Computed values

Calculations on Ba1 S4 Y2 (space group Pnma) with r2SCAN, averaged at 300 K, over all directions yield an average hole effective mass of 1.03 m₀.
Calculations on fergusonite samarium orthoniobate with r2SCAN+rVV10, averaged at 300 K yield an average hole effective mass of 2.08 m₀.
Calculations on ordered InSe$_{0.5}$S$_{2.5}$ (space group P1) with r2SCAN+rVV10, without spin-orbit coupling, averaged at 300 K, over all directions yield an average hole effective mass of 2.60 m₀.
With r2SCAN, averaged at 300 K, over all directions, we obtain for Ba3 Ge1 O5 (space group I4/mcm) an average hole effective mass of 1.40 m₀.